Calculated properties

[r²SCAN] Au5 Cu1(10-10) surface (P-62m, No. 189), 17.0 Å film: mean nearest-neighbor separation = 2.770 Å, slab thickness between the outermost nuclei = 15.60 Å, shortest interatomic distance = 2.710 Å
[r²SCAN] Bi1 Li1 O6 Zr2 (R3, No. 146): formation enthalpy = -2.8 eV/atom
[HSE03+SOC] Ca1 Ni1 Si2, (11-20)-oriented film, about 8 Å thick (on the ordered crystal's own axes), with Ba for the outermost Ca: density of states N(E) averaged over approximately EF ± 0.2 eV = 0.387 states/eV per atom
[GGA-PBEsol] As1 Ba3 O2 P1 Se6 (P3m1, No. 156): formation enthalpy = -1.4 eV/atom
[BLYP] Au1 In4 Rh1 (P4/mmm, No. 123): density of states N(E) averaged over approximately EF ± 0.2 eV = 0.473 states/eV per atom
[optB88-vdW] Sn3WSe8 (P-3m1) (remark: doubtful: it includes the strain energy of another functional's geometry): formation enthalpy = -0.3 eV/atom
[r²SCAN] O9 Re1 W2 (Cmmm, No. 65), neutral Re-on-W antisite (ReW), 24-atom cell, from the pure elements (remark: doubtful: two programs disagree under PBEsol): energy of formation = 2.7 eV
[WC] V2CoPd (P4/mmm), (110) surface, 3.7 Å film: work function φ = 4.2 eV